Al3PAsSb [Cm], (0 1 0) face, 6.1 Å film by DFT (r2SCAN) -> theoretical Eg 0.40 eV
Bi2ZnCdK2 [P-6m2], (11-20) face, 4.8 Å film by DFT (PBE) (remark: doubtful: it includes the strain energy of another functional's geometry) -> surface energy per unit area 0.31 J/m²